When tetragonal K₂Ca₂SbBi [P4mm] is calculated with DFT (PBEsol), the bulk modulus K is 19 GPa.